Computed values

α-cristobalite SiO2(101) surface with 4.9 single silanol groups per nm², band of the O-C stretch of CH bonded to two C and O (mixed with the Si-O stretch of OH bonded to Si; the lower in wavenumber of 2 such; one mode per cell) at the reacting site after the step O-SiMe3* + [AlMe2(OiPr)]2 → O-Al2Me3(OiPr)2* + SiMe4 (earlier: SiMe3(NMe2) binds at O-H and loses NMe2 as HNMe2), in-plane cell area of 1.6 nm² by GGA-PBEsol (remark: such values missed their lab check in r2SCAN+rVV10; the product may have lower forms) -> harmonic wavenumber 953 cm-1
aluminum arsenide, complex of C on the As site and an As vacancy defect, charge +2, Cs symmetry, local vibrational mode: the 3rd highest of 8, mainly a stretch of Al-C by HSE06 at r2SCAN's lattice (remark: the structure may be metastable in r2SCAN) -> harmonic wavenumber (64-site cell, one k-point) 570 cm-1
gallium phosphide, complex of O on the P site and O on the P site, charge +2, C2v symmetry, local vibrational mode: the highest of 6 found about its light atoms, shared by the defect's O and O by HSE06 at r2SCAN's lattice -> harmonic wavenumber (64-site cell, one k-point) 460 cm-1
clean Si0.75Ge0.25(001)(2×1), band of the wag of PH2 bonded to Si (one mode per cell) at the reacting site after the step PH3(g) → PH2* + H* (at the two atoms of one dimer (bare Si and bare Si)), in-plane cell area of 2.4 nm² by r2SCAN+rVV10 (remark: the product may have lower forms) -> harmonic wavenumber 636 cm-1
bare Si(100), with buckled dimers (p(2×2)), band of the C-C stretch of CH3 bonded to C (mixed with the N-C stretch of CH2 bonded to C and N; N-C stretch of CH3 bonded to N; the 2nd highest in wavenumber of 3 such; one mode per cell) at the reacting site after the step Hf(NEtMe)4 → Hf(NEtMe)3* + NEtMe*, 1.2 nm² cell by r2SCAN+rVV10 (remark: the product may have lower forms) -> harmonic wavenumber 1000 cm-1
clean W(110) surface, band of the symmetric W-O stretch of O bonded to Mo and three W (one mode per cell) at the reacting site after the step MoO2Cl* → MoO2* + Cl* (earlier: MoO2Cl2 dissociates at its bond to Cl), in-plane cell area of 1.1 nm² by rev-vdW-DF2 (remark: such values missed their lab check in r2SCAN+rVV10; other bonds also changed, which the equation doesn't show; the product may have lower forms) -> harmonic wavenumber 461 cm-1
(-111)-oriented monoclinic HfO2 with a bare surface, band of the symmetric Si-C stretch of CH3 bonded to Si (one mode per cell) at the reacting site after the step SiMe2(NMe2)2 → SiMe2(NMe2)* + NMe2*, in-plane cell area of 1.3 nm² by GGA-PBEsol (remark: such values missed their lab check in r2SCAN+rVV10; the product may have lower forms) -> harmonic wavenumber 677 cm-1
bare monoclinic ZrO2(-111), band of the Zr-O stretch of O bonded to Mo and Zr (mixed with the Mo-O stretch of O bonded to Mo and three Zr; Mo-Cl stretch of Cl bonded to Mo; one mode per cell) at the reacting site after the step MoO2Cl2 → MoO2Cl* + Cl*, 1.3 nm² cell by GGA-PBEsol (remark: such values missed their lab check in r2SCAN+rVV10; the product may have lower forms) -> harmonic wavenumber 471 cm-1
zinc-blende GaAs in F-43m, vacancy of As next to interstitial H, charge +2, C3v symmetry, local vibrational mode: the highest of 2, mainly a stretch of Ga-H by HSE06 at r2SCAN's lattice -> harmonic wavenumber (64-site cell, one k-point) 1624 cm-1
2H-molybdenum disulfide in No. 194, complex of F on the S site and the H interstitial, 2H polytype, at the measured lattice, charge -1, Cs symmetry, local vibrational mode: the highest of 4 by r²SCAN -> harmonic wavenumber 1235 cm-1, harmonic wavenumber (D in place of the defect's H) 879 cm-1
HZO in No. 7, complex of N on the O site and Ti on the Hf site, polar orthorhombic phase, Hf and Zr in alternate (001) planes, charge +1, at a 3-fold site of O, C1 symmetry, local vibrational mode: the only one, mainly a stretch of O-N by r²SCAN (remark: its lab check passed, but had no case like this; may lie within the host's longitudinal optical band) -> harmonic wavenumber 825 cm-1, harmonic wavenumber (¹⁵N in place of ¹⁴N at the defect's N) 811 cm-1, harmonic wavenumber (¹⁸O in place of ¹⁶O at an O 1.50 Å from the defect's N) 809 cm-1
hydroxylated α-Al2O3(0001), with 15.3 bridging OH per nm², band of the O-H stretch of hydrogen-bonded OH bonded to two Al (the higher in wavenumber of 2 such; one mode per cell) at the reacting site before the step O-H* + O-HfCl3* → (O)2HfCl2* + HCl (earlier: HfCl4 binds at O-H and loses Cl as HCl), 1.4 nm² cell by rev-vdW-DF2 (remark: such values missed their lab check in r2SCAN+rVV10) -> harmonic wavenumber 3559 cm-1
clean Ru(0001) surface, band of the rock of CH3 bonded to three Ru (the higher in wavenumber of 2 such; one mode per cell) at the reacting site before the step Me* + H* → CH4 (earlier: CH4 dissociates at a bond to H), in-plane cell area of 1.0 nm² by GGA-PBEsol (remark: such values missed their lab check in r2SCAN+rVV10) -> harmonic wavenumber 545 cm-1
Ir(111) + 1/4 ML O (fcc hollows, 2×2), band of the symmetric Ru-C stretch of CH bonded to two C and Ru (one mode per cell) at the reacting site after the step RuCp2 → C10H9Ru* + H* (RuCp2 dissociates at a C-H bond of a ring), in-plane cell area of 1.0 nm² by GGA-PBEsol (remark: such values missed their lab check in r2SCAN+rVV10; the product may have lower forms) -> harmonic wavenumber 335 cm-1
4H-silicon carbide, complex of Be on the Si site and the O interstitial, 4H polytype, charge 0, Cs symmetry, local vibrational mode: the highest of 2, shared by the defect's Be and O by RPBE at r2SCAN's lattice -> harmonic wavenumber (96-site cell, one k-point) 1077 cm-1
Ge(100)-(2×1) surface made up of H–Ge–Ge–SH dimers with all SH groups on one side of the row, band of the umbrella of CH3 bonded to Si (3 modes per cell) at the reacting site after the step S-H* + SiMe3(NMe2) → S-SiMe3* + HNMe2, in-plane cell area of 1.3 nm² by rev-vdW-DF2 (remark: the product may have lower forms) -> harmonic wavenumber (intensity-weighted mean) 1234 cm-1
(0001)-oriented β-Si3N4 with 6.0 NH2 and 6.0 NH surface species per nm², band of the wag of NH2 bonded to Hf and Si (the higher in wavenumber of 2 such; one mode per cell) at the reacting site after the step N-H* + N-Hf(NH2)3* → (N)2Hf(NH2)2* + NH3 (earlier: HfCl4 binds at N-H and loses Cl as HCl, then NH3 replaces the grafted group's Cl with NH2, releasing HCl (three times)), in-plane cell area of 1.5 nm² by GGA-PBEsol (remark: such values missed their lab check in r2SCAN+rVV10; the product may have lower forms) -> harmonic wavenumber 844 cm-1
amorphous InGaZnO4 with a surface OH density of 6.9 nm⁻², band of the Ga-F stretch of F bonded to Ga and W (mixed with the Zn-O stretch of OH bonded to two Zn; one mode per cell) at the reacting site before the step O-H* + O-WF5* → (O)2WF4* + HF (earlier: WF6 binds at O-H and loses F as HF), in-plane cell area of 1.2 nm² by GGA-PBEsol (remark: such values missed their lab check in r2SCAN+rVV10; one small patch, and a learned potential made the glass; less sure, as it couples to atoms that were held) -> harmonic wavenumber 448 cm-1
AlN(10-10), with one OH on each top Al and one H on each top N, band of the rock of CH3 bonded to Si (mixed with the antisymmetric Si-C stretch of CH3 bonded to Si; the lower in wavenumber of 2 such; 2 modes per cell) at the reacting site after the step O-H* + SiMe3(NMe2) → O-SiMe3* + HNMe2, 0.9 nm² cell by GGA-PBEsol (remark: the product may have lower forms) -> harmonic wavenumber (intensity-weighted mean) 727 cm-1
bare Mo(110), band of the C-H stretch of CH3 bonded to In and Mo (the lower in wavenumber of 2 such; one mode per cell) at the reacting site after the step InMe3 → InMe2* + Me*, 1.1 nm² cell by rev-vdW-DF2 (remark: such values missed their lab check in r2SCAN+rVV10; the product may have lower forms) -> harmonic wavenumber 2504 cm-1
wurtzite GaN in P63mc, Li on Ga's site next to Mn on Ga's site, charge 0, Cs symmetry, local vibrational mode: the 2nd highest of 7, mostly of atoms other than the defect's Li by RPBE at r2SCAN's lattice (remark: may lie within the host's longitudinal optical band) -> harmonic wavenumber 733 cm-1
rhombohedral perovskite lanthanum aluminate, complex of N on the O site and Sr on the La site, charge +2, C1 symmetry, further mode above the host's phonon bands: the 3rd highest of 3, largest on an O with 2 Al and 3 La as neighbours by r²SCAN -> harmonic wavenumber 830 cm-1
clean Al(111) surface, band of the symmetric Si-C stretch of CH3 bonded to Si (one mode per cell) at the reacting site after the step SiMe3(NMe2) → SiMe3* + NMe2*, in-plane cell area of 1.1 nm² by rev-vdW-DF2 (remark: such values missed their lab check in r2SCAN+rVV10; the product may have lower forms) -> harmonic wavenumber 592 cm-1
bixbyite yttrium oxide, complex of Hf on the Y site and N on the O site, charge -1, C1 symmetry, local vibrational mode: the only one, mainly a stretch of Hf-N by r²SCAN (remark: its lab check passed, but had no case like this) -> harmonic wavenumber 722 cm-1, harmonic wavenumber (¹⁵N in place of ¹⁴N at the defect's N) 704 cm-1